- tetragonal AlAu5 [P4/mmm, no. 123], +1.6% (001) biaxial strain, out-of-plane dimension fixed: r2SCAN+D3(BJ) near-Fermi-level density of states (DOS, window half-width ≈ 0.2 eV) 0.283 states/eV per atom
- CuHg2GaSe3S [Cm], Cm order with 50% unlike pairs: MACE-MPA-0 (machine-learned potential) atomic volume 25.6 Å³/atom
- monoclinic FeSeO [P2_1/c, no. 14]: PET-OMat-S (machine-learned potential) shear modulus (VRH average) 29.00 GPa, isotropic Young's modulus in the Voigt–Reuss–Hill (VRH) scheme 76.36 GPa, Hill-averaged Poisson ratio 0.317, longitudinal sound speed in the polycrystalline material 4.533 km/s, polycrystalline transverse sound velocity 2.348 km/s, Debye temperature (elastic) 311.4 K
- tetragonal Al5RuTi [P4/mmm, no. 123], (001) biaxial strain, ε = -3%: DFT-PBEsol atomic volume 15.3 Å³/atom